Within GW (G0W0@r2SCAN), InO in I4/mmm (start: r²SCAN) is found to have a calculated band gap of 1.91 eV.